First-principles data

[PET-OMat-S (machine-learned potential)] Sc3Hf2ZrN6 in C2/m: lowest zone-center optical phonon frequency (negative if imaginary) = 134.6 1/cm